DFT results

When a Zr atom (in C3H9NOZr; bonded to N and O, and to 3 O of the surface) of the adsorbed product of the step (O)2Zr(NEtMe)2* + H2O → (O)2Zr(NEtMe)(OH)* + HNEtMe (earlier: Zr(NEtMe)4 binds at O-H and loses NEtMe as HNEtMe, then the grafted group loses NEtMe as HNEtMe to another O-H) on hydroxylated m-ZrO2(-111) slab with 4.5 bridge-bonded OH per nm² of surface (adsorbed at an areal density of 0.75/nm²) is calculated with PBEsol ΔSCF on r2SCAN+rVV10 geometries (remark: not checked against measurements; the product may have lower forms; less sure for a transition metal in a compound), the core-level Zr 3d5/2 binding-energy shift (relative to Zr bonded to 4 N in gaseous Zr(NEtMe)4) is 0.26 eV.